Simulation summary

Formula, System, Functional, Remark, Result
the reaction NH3* → NH2* + H* on Mo(321) precovered with 10.8 F per nm², 1.11 nm² cell, rev-vdW-DF2, this method missed its lab check on clean surfaces' barriers, "activation energy from the adsorbed reactant 0.99 eV; reverse barrier height, E_b,rev, from products at infinite separation on the surface 1.17 eV; coverage-induced shift of the transition-state energy from its clean-surface value, both relative to the gas phase 0.72 eV"
reaction Ni(CH2CHCH2)(Cp)* → Ni(CH2CHCH)(Cp)* + H* on Ni/Si-terminated NiSi(010) (axes b < a < c), -, r²SCAN+rVV10//rev-vdW-DF2, the same calculation in rev-vdW-DF2 missed its lab check, activation energy from the adsorbed reactant 0.96 eV; transition-state energy relative to the gas-phase reactant -2.14 eV
reaction Rh(acac)(cod)* → Rh(cod)* + acac* on Rh(211) precovered with 4.5 Si per nm², "1.78 nm² cell, acac: acetylacetonate, cod: 1,5-cyclooctadiene", r²SCAN+rVV10//rev-vdW-DF2, "the same calculation in rev-vdW-DF2 missed its lab check on clean surfaces' barriers; only an estimate, as no saddle converged; the slab's lower magnetic state isn't used", activation energy from the adsorbed reactant 0.34 eV; transition-state energy relative to the gas-phase reactant -3.68 eV
elementary reaction CH3NC(CH3)NCH2* → CH3NC(CH3)N* + CH2* on the Sc–Si termination of ScSi(010) (indices for a cell with c < a < b), -, rev-vdW-DF2, this method missed its lab check, activation energy from the adsorbed reactant 1.30 eV; transition-state energy relative to the gas-phase reactant -2.01 eV
elementary step SiH4* → SiH3* + H* on the Si termination of CoSi2(111) at 9.9 nm⁻² Cl precoverage, A = 1.12 nm², r²SCAN+rVV10//rev-vdW-DF2, "the same calculation in rev-vdW-DF2 missed its lab check on clean surfaces' barriers; the surface itself rearranges; the layer has a lower arrangement that the search missed; the layer rearranges into a higher form than its reference, and a lower one may exist; may include a further rebuilding of the surface", activation energy from the adsorbed reactant 2.00 eV
the reaction Al(CH3)2Cl* → Al(CH3)2* + Cl* on Al-terminated RuAl(100) precovered with 2.5 acac per nm², "1.61 nm² cell, acac: acetylacetonate", RPBE//rev-vdW-DF2, the saddle has no imaginary mode on a rigid slab, activation energy from the adsorbed reactant 0.87 eV
"step Al(N,N'-dimethylacetamidinate)* → Al* + N,N'-dimethylacetamidinate* on Cu(111)", "Me-amd: N,N'-dimethylacetamidinate", r²SCAN+rVV10//rev-vdW-DF2, the same calculation in rev-vdW-DF2 missed its lab check; DFT didn't follow the whole path, activation energy from the adsorbed reactant 1.49 eV
the reaction CH2C(O)CC(CH)O* → CH2C(O)CCO* + CH* on Ir(211) precovered with 3.7 O per nm², 1.09 nm² cell, RPBE//rev-vdW-DF2, -, "activation energy from the adsorbed reactant 1.16 eV; reverse barrier height, E_b,rev, from products at infinite separation on the surface 1.65 eV; coverage-induced shift of the transition-state energy from its clean-surface value, both relative to the gas phase 1.54 eV"
the reaction Co(CH3CH(CH3)NC(CH3)NC(CH3)CH3)* → Co* + CH3CH(CH3)NC(CH3)NC(CH3)CH3* on Co/Si-terminated CoSi(100), -, rev-vdW-DF2, "this method missed its lab check; the path may rise further; only an estimate, as no saddle converged", activation energy from the adsorbed reactant 1.04 eV
Si3H8* → SiH3SiHSiH3* + H* over Si-terminated tetragonal WSi2(112) in the presence of 9.6 CO per nm², A = 1.24 nm², r²SCAN+rVV10//rev-vdW-DF2, "the same calculation in rev-vdW-DF2 missed its lab check on clean surfaces' barriers; the surface itself rearranges; the layer rearranges into a lower form than its reference; the layer has a lower arrangement that the search missed; counts from the reactant's rearranged layer; the top may be too high, as its layer is in a higher form than the reactant's; the search may have missed a lower arrangement of the layer; may include a further rebuilding of the surface; the layer is metastable; the top lies below the separated reactants or products", activation energy from the adsorbed reactant 1.48 eV
the reaction SiH2I2* → SiHI2* + H* on Si/Ti-terminated Ti5Si3(0001), -, r²SCAN+rVV10//rev-vdW-DF2, "the same calculation in rev-vdW-DF2 missed its lab check; run without spin, with rev-vdW-DF2's change with spin added; the program warned about an electronic state; an adsorbate has partly split; the barrier may be too low, as DFT didn't follow the whole path; it probably has a faster way to split", activation energy from the adsorbed reactant 0.47 eV
reaction Cu(hfac)2* → Cu(CF3C(O)CC(CF3)O)(hfac)* + H* on Al/Cu-terminated θ-CuAl2(101), hfac: hexafluoroacetylacetonate, RPBE//rev-vdW-DF2, "a bond is so stretched that an adsorbate may be little more than its pieces; the surface itself rearranges; the barrier may be far too high, as the path may not begin at the reactant's lowest pose; it probably has a faster way to split", activation energy from the adsorbed reactant 1.63 eV
NH3* → NH2* + H* on Ru(10-15) at a DMPD precoverage of 1.2 nm⁻², "1.69 nm² cell, dmpd: 2,4-dimethylpentadienyl", r²SCAN+rVV10//rev-vdW-DF2, the same calculation in rev-vdW-DF2 missed its lab check on clean surfaces' barriers, "activation energy from the adsorbed reactant 0.91 eV; reverse barrier height, E_b,rev, from products at infinite separation on the surface 1.47 eV"
"SiHCl3(ads) → SiCl3(ads) + H(ads) on TiSi2(111) (C54 phase, Si termination, I precoverage 5.9 nm⁻²)", A = 1.36 nm², rev-vdW-DF2, "this method missed its lab check on clean surfaces' barriers; the layer has a lower arrangement that the search missed; the barrier may be too high, as the path starts above the reactants' lowest state; the surface itself rearranges; the layer rearranges into a higher form than its reference, and a lower one may exist", activation energy from the adsorbed reactant 1.39 eV; transition-state energy relative to the gas-phase reactant 1.01 eV
dissociation of adsorbed CH3CN into adsorbed CH2CN and H on Al/Co-terminated CoAl(110) with 14.3 preadsorbed Al atoms per nm², A = 0.91 nm², RPBE//rev-vdW-DF2, -, "activation energy from the adsorbed reactant 1.06 eV; reverse barrier height, E_b,rev, from products at infinite separation on the surface 1.83 eV; transition-state energy relative to the gas-phase reactant 0.51 eV; coverage-induced shift of the transition-state energy from its clean-surface value, both relative to the gas phase 0.17 eV"
dissociation of adsorbed AlH(CH3)Cl into adsorbed AlHCl and CH3 on the Al-terminated NiAl(100) surface, -, optB88-vdW//rev-vdW-DF2, the same calculation in rev-vdW-DF2 missed its lab check, activation energy from the adsorbed reactant 0.51 eV; transition-state energy relative to the gas-phase reactant -2.05 eV